Relaxed structures from a DFT study of the reaction Si-H* + Pt(acac)2 → Si-Pt(acac)* + Hacac (ligand exchange on a hydrogen-ended surface) on Si(100)-(2×1), with one H on each dimer atom

They can include metastable forms, forms that only their symmetry keeps from distorting, and reference structures, such as a clean host or a free molecule. Many lattices were held, and may come from another functional. Learned potentials proposed many of the starting structures, and made any amorphous part.

A slab (5 C, 30 H, 2 O, 1 Pt and 56 Si atoms), relaxed in r2SCAN+rVV10 with the first 32 atoms held:
94
Lattice="10.8715 0 0 0 10.8715 0 0 0 30" pbc="T T F"
H 0.806 0.806 6.005
H 6.239 0.804 6
H 1.912 1.912 6.005
H 7.35 1.914 6
H 3.524 3.524 6.005
H 8.957 3.522 6
H 4.63 4.63 6.005
H 10.068 4.632 6
H 0.804 6.239 6
H 6.242 6.242 6.005
H 7.348 7.348 6.005
H 1.914 7.35 6
H 3.522 8.957 6
H 8.959 8.959 6.005
H 4.632 10.068 6
H 10.066 10.066 6.005
Si 0 0 6.928
Si 5.436 0 6.928
Si 2.718 2.718 6.928
Si 8.154 2.718 6.928
Si 0 5.436 6.928
Si 5.436 5.436 6.928
Si 2.718 8.154 6.928
Si 8.154 8.154 6.928
Si 4.077 1.359 8.287
Si 9.513 1.359 8.287
Si 1.359 4.077 8.287
Si 6.795 4.077 8.287
Si 4.077 6.795 8.287
Si 9.513 6.795 8.287
Si 1.359 9.513 8.287
Si 6.795 9.513 8.287
Si 8.13 0.024 9.639
Si 5.454 2.7 9.637
Si 10.853 2.727 9.642
Si 8.174 5.427 9.643
Si 2.694 5.459 9.64
Si 0.027 8.127 9.645
Si 5.426 8.173 9.643
Si 2.727 10.851 9.643
Si 1.343 1.345 10.949
Si 4.075 4.079 10.915
Si 6.81 6.812 10.948
Si 9.511 9.514 10.913
Si 6.791 1.363 11.067
Si 9.519 4.081 11.05
Si 1.365 6.79 11.085
Si 4.071 9.506 11.052
Si 2.716 2.719 12.234
Si 5.436 5.439 12.232
Si 8.204 8.166 12.278
Si 10.86 10.822 12.277
Si 5.403 0.013 12.438
Si 8.14 2.752 12.44
Si 10.868 5.416 12.463
Si 2.737 8.158 12.467
Si 3.991 1.431 13.72
Si 9.573 1.354 13.698
Si 1.434 3.998 13.725
Si 6.722 4.165 13.72
Si 4.159 6.72 13.724
Si 9.496 6.855 13.743
Si 1.295 9.531 13.746
Si 6.801 9.454 13.698
Si 8.561 10.466 14.823
Si 2.207 0.482 14.934
Si 0.516 2.2 14.945
Si 4.935 3.219 14.928
Si 3.23 4.926 14.937
Si 7.673 5.947 14.935
Si 5.956 7.638 14.945
Si 10.745 8.276 15.145
H 0.78 7.373 15.928
H 2.593 0.133 16.333
H 0.121 2.573 16.334
H 5.315 2.84 16.322
H 2.865 5.291 16.336
H 8.022 5.561 16.333
H 5.579 8.031 16.333
Pt 9.45 9.529 16.584
O 8.363 10.587 18.049
O 10.386 8.487 18.175
C 8.451 10.452 19.312
C 10.168 8.645 19.418
H 6.518 0.35 19.773
H 7.81 1.539 19.845
H 10.816 6.706 20.007
C 9.276 9.557 19.998
C 7.553 0.504 20.088
H 1.169 7.956 20.162
C 0.106 7.744 20.309
H 9.22 9.568 21.079
H 7.631 0.356 21.165
H 10.73 7.862 21.363

A slab (5 C, 30 H, 2 O, 1 Pt and 56 Si atoms), relaxed in r2SCAN+rVV10 with the first 32 atoms held:
94
Lattice="10.8715 0 0 0 10.8715 0 0 0 30" pbc="T T F"
H 0.806 0.806 6.005
H 6.239 0.804 6
H 1.912 1.912 6.005
H 7.35 1.914 6
H 3.524 3.524 6.005
H 8.957 3.522 6
H 4.63 4.63 6.005
H 10.068 4.632 6
H 0.804 6.239 6
H 6.242 6.242 6.005
H 7.348 7.348 6.005
H 1.914 7.35 6
H 3.522 8.957 6
H 8.959 8.959 6.005
H 4.632 10.068 6
H 10.066 10.066 6.005
Si 0 0 6.928
Si 5.436 0 6.928
Si 2.718 2.718 6.928
Si 8.154 2.718 6.928
Si 0 5.436 6.928
Si 5.436 5.436 6.928
Si 2.718 8.154 6.928
Si 8.154 8.154 6.928
Si 4.077 1.359 8.287
Si 9.513 1.359 8.287
Si 1.359 4.077 8.287
Si 6.795 4.077 8.287
Si 4.077 6.795 8.287
Si 9.513 6.795 8.287
Si 1.359 9.513 8.287
Si 6.795 9.513 8.287
Si 8.139 0.019 9.645
Si 5.439 2.7 9.634
Si 10.853 2.736 9.638
Si 8.17 5.431 9.641
Si 2.691 5.455 9.643
Si 5.421 8.173 9.642
Si 2.763 10.836 9.628
Si 0.011 8.136 9.663
Si 1.409 1.369 10.882
Si 4.071 4.081 10.927
Si 6.807 6.819 10.941
Si 6.769 1.35 11.048
Si 9.53 9.549 10.961
Si 9.505 4.085 11.054
Si 1.34 6.763 11.09
Si 4.088 9.5 11.08
Si 0.099 0.036 12.237
Si 2.715 2.711 12.243
Si 5.436 5.44 12.23
Si 8.157 8.191 12.283
Si 8.095 2.756 12.404
Si 10.855 5.383 12.508
Si 2.724 8.12 12.452
Si 5.449 10.863 12.486
Si 9.446 1.216 13.533
Si 4.012 1.418 13.713
Si 6.701 4.151 13.729
Si 4.107 6.672 13.714
Si 9.428 6.844 13.733
Si 1.328 9.553 13.702
Si 1.352 3.871 13.767
Si 6.831 9.442 13.808
Si 8.761 10.318 14.799
Si 4.908 3.216 14.934
Si 3.16 4.874 14.92
Si 7.607 5.954 14.939
Si 5.872 7.617 14.95
Si 10.411 8.622 14.908
Si 2.29 0.406 14.95
Si 0.634 2.097 15.249
Pt 9.261 1.524 15.858
H 5.277 2.867 16.336
H 2.821 5.271 16.32
H 7.932 5.616 16.349
H 10.777 8.291 16.318
H 2.756 10.825 16.297
H 5.498 7.95 16.357
H 1.027 2.661 16.582
O 9.517 3.387 16.89
O 7.654 1.124 17.117
C 8.871 3.746 17.923
H 9.845 5.649 17.855
H 5.27 1.049 18.072
C 7.234 1.866 18.073
C 7.772 3.082 18.488
C 9.391 4.987 18.594
C 6.051 1.292 18.798
H 8.611 5.513 19.144
H 6.345 0.353 19.276
H 7.309 3.552 19.347
H 10.173 4.694 19.304
H 5.655 1.973 19.55

A slab (5 C, 30 H, 2 O, 1 Pt and 56 Si atoms), relaxed in r2SCAN+rVV10 with the first 32 atoms held:
94
Lattice="10.8715 0 0 0 10.8715 0 0 0 30" pbc="T T F"
H 0.806 0.806 6.006
H 6.239 0.804 6
H 1.912 1.912 6.006
H 7.35 1.914 6
H 3.524 3.524 6.006
H 8.957 3.522 6
H 4.63 4.63 6.006
H 10.068 4.632 6
H 0.804 6.239 6
H 6.242 6.242 6.006
H 7.348 7.348 6.006
H 1.914 7.35 6
H 3.522 8.957 6
H 8.959 8.959 6.006
H 4.632 10.068 6
H 10.066 10.066 6.006
Si 0 0 6.928
Si 5.436 0 6.928
Si 2.718 2.718 6.928
Si 8.154 2.718 6.928
Si 0 5.436 6.928
Si 5.436 5.436 6.928
Si 2.718 8.154 6.928
Si 8.154 8.154 6.928
Si 4.077 1.359 8.287
Si 9.513 1.359 8.287
Si 1.359 4.077 8.287
Si 6.795 4.077 8.287
Si 4.077 6.795 8.287
Si 9.513 6.795 8.287
Si 1.359 9.513 8.287
Si 6.795 9.513 8.287
Si 8.13 0.023 9.64
Si 5.453 2.698 9.638
Si 10.853 2.728 9.645
Si 8.175 5.429 9.642
Si 2.693 5.458 9.641
Si 0.026 8.127 9.646
Si 5.428 8.173 9.641
Si 2.729 10.851 9.645
Si 4.071 4.074 10.916
Si 6.808 6.81 10.949
Si 9.51 9.513 10.916
Si 1.342 1.341 10.952
Si 6.791 1.363 11.068
Si 9.521 4.09 11.051
Si 1.365 6.79 11.086
Si 4.081 9.508 11.052
Si 2.711 2.716 12.239
Si 5.433 5.434 12.23
Si 8.199 8.166 12.28
Si 10.859 10.819 12.28
Si 8.141 2.757 12.429
Si 5.408 0.014 12.45
Si 10.868 5.422 12.475
Si 2.745 8.157 12.457
Si 3.983 1.426 13.728
Si 9.557 1.352 13.687
Si 1.425 3.989 13.733
Si 6.717 4.157 13.716
Si 4.151 6.711 13.719
Si 6.797 9.439 13.716
Si 1.304 9.518 13.738
Si 9.482 6.86 13.755
Si 8.554 10.472 14.83
Si 2.195 0.472 14.94
Si 0.499 2.185 14.947
Si 4.931 3.215 14.93
Si 3.224 4.919 14.938
Si 7.662 5.935 14.936
Si 5.942 7.621 14.949
Si 10.75 8.279 15.144
H 0.751 7.358 15.945
H 2.582 0.126 16.34
H 0.109 2.563 16.337
H 5.316 2.842 16.324
H 2.866 5.293 16.338
H 8.012 5.546 16.335
H 5.564 8.014 16.338
Pt 9.779 9.848 16.526
O 9.157 0.459 17.896
O 0.362 9.284 17.964
C 9.818 0.862 18.907
H 9.24 2.908 18.861
H 2.775 9.416 18.985
C 0.727 9.987 18.961
C 0.114 0.287 19.422
C 9.24 2.078 19.574
C 1.933 9.455 19.683
H 8.197 1.884 19.838
H 1.737 8.428 20.001
H 0.553 0.764 20.289
H 9.794 2.369 20.466
H 2.206 10.06 20.546

A slab (5 C, 30 H, 2 O, 1 Pt and 56 Si atoms), relaxed in r2SCAN+rVV10 with the first 32 atoms held:
94
Lattice="10.8715 0 0 0 10.8715 0 0 0 30" pbc="T T F"
H 0.806 0.806 6.006
H 6.239 0.804 6
H 1.912 1.912 6.006
H 7.35 1.914 6
H 3.524 3.524 6.006
H 8.957 3.522 6
H 4.63 4.63 6.006
H 10.068 4.632 6
H 0.804 6.239 6
H 6.242 6.242 6.006
H 7.348 7.348 6.006
H 1.914 7.35 6
H 3.522 8.957 6
H 8.959 8.959 6.006
H 4.632 10.068 6
H 10.066 10.066 6.006
Si 0 0 6.928
Si 5.436 0 6.928
Si 2.718 2.718 6.928
Si 8.154 2.718 6.928
Si 0 5.436 6.928
Si 5.436 5.436 6.928
Si 2.718 8.154 6.928
Si 8.154 8.154 6.928
Si 4.077 1.359 8.287
Si 9.513 1.359 8.287
Si 1.359 4.077 8.287
Si 6.795 4.077 8.287
Si 4.077 6.795 8.287
Si 9.513 6.795 8.287
Si 1.359 9.513 8.287
Si 6.795 9.513 8.287
Si 8.135 0.015 9.645
Si 5.454 2.714 9.635
Si 10.852 2.733 9.643
Si 8.191 5.392 9.63
Si 2.699 5.463 9.644
Si 5.417 8.173 9.638
Si 2.722 10.856 9.641
Si 0.019 8.141 9.663
Si 1.336 1.347 10.942
Si 4.072 4.082 10.928
Si 6.785 6.747 10.883
Si 6.804 1.385 11.049
Si 9.477 9.495 10.96
Si 9.524 4.064 11.083
Si 1.392 6.813 11.092
Si 4.067 9.519 11.055
Si 2.717 2.716 12.232
Si 5.442 5.439 12.243
Si 8.119 8.056 12.239
Si 10.834 10.867 12.283
Si 5.398 0.057 12.403
Si 8.161 2.704 12.489
Si 0.034 5.429 12.453
Si 2.771 8.169 12.511
Si 6.933 9.575 13.536
Si 4.006 1.451 13.732
Si 1.484 4.045 13.716
Si 6.735 4.143 13.714
Si 9.476 6.827 13.704
Si 1.31 9.597 13.735
Si 9.584 1.322 13.809
Si 4.283 6.8 13.77
Si 8.702 10.265 14.801
Si 2.2 0.546 14.938
Si 0.537 2.28 14.949
Si 4.942 3.243 14.939
Si 3.282 4.99 14.924
Si 7.752 5.863 14.949
Si 10.402 8.618 14.912
Si 6.06 7.517 15.247
Pt 6.626 9.76 15.863
H 2.538 0.221 16.348
H 5.299 2.87 16.339
H 2.883 5.331 16.324
H 8.201 5.397 16.297
H 10.73 8.254 16.323
H 0.201 2.651 16.357
H 5.504 7.123 16.583
O 4.744 9.498 16.865
O 7.025 0.46 17.163
H 2.534 9.041 17.83
C 4.377 10.124 17.906
C 6.277 0.86 18.125
H 7.027 2.849 18.193
C 5.051 0.326 18.511
C 3.112 9.623 18.547
C 6.855 2.019 18.885
H 2.508 10.445 18.936
H 7.831 1.734 19.288
H 4.577 0.769 19.379
H 3.375 8.973 19.389
H 6.207 2.349 19.695
